Calculated properties

| formula | symmetry | case | theory | result | measured |
|---|---|---|---|---|---|
| SrLi2GeS2Se2 | C2 | biaxial ε∥ = -2%, (001) plane | HSE | calculated lowest direct band-gap energy E_dir 2.626 eV | - |
| alpha-tin monosulfide | Pnma | - | HSEsol | calculated lowest direct band-gap energy E_dir 1.676 eV | smallest direct gap = 1.3 eV (orthorhombic, approximate) |
| BeCdZn2Te4 | R3m | - | GGA-PBEsol | calculated lowest direct band-gap energy E_dir 1.092 eV | - |
| Y6MoO12 | R-3 | - | DFT-LDA | calculated lowest direct band-gap energy E_dir 2.368 eV | - |
| BeMg3SeTe3 | Cm | - | HSE | calculated lowest direct band-gap energy E_dir 2.881 eV | - |
| Sn4GeTe5 | I4 | - | HSE | calculated lowest direct band-gap energy E_dir 0.740 eV | - |
| Pb2CdSn3S6 | C2/m | - | HSE | calculated lowest direct band-gap energy E_dir 1.003 eV; hole effective mass mh* harmonically averaged over directions 0.246 m₀ | - |
| KBaSb | F-43m | - | DD-r2SCANH | calculated lowest direct band-gap energy E_dir 2.304 eV | - |